Simulation summary

## Ga₂PAs (R3m, no. 160)
PET-OMat-S+D3(BJ) (machine-learned potential) results
bulk modulus B: 74 GPa

## MgZnSe₂ (Pmc2₁, no. 26)
DFT (LDA) results
bulk modulus B: 59 GPa

## Pb2CGe (R3m)
WC results
bulk modulus B: 53 GPa

## Ru₃RhAl₄ (Im-3m, no. 229)
DFT-PBE results
bulk modulus B: 203 GPa